First-principles data

ωB97M-V//ωB97X-D3(BJ) run on gas-phase ion-pair formation e⁻ + SnMeF3 → SnMeF2⁺ + F⁻ + e⁻ (remark: not checked against measurements) finished: thermochemical onset at 0 K = 9.87 eV
r2SCAN-D4//ωB97X-D3(BJ) run on gas-phase dissociative electron attachment e⁻ + Al(OMe)3 → Al(OMe)2 + OCH3⁻ (remark: not checked against measurements) finished: thermochemical onset at 0 K = 3.19 eV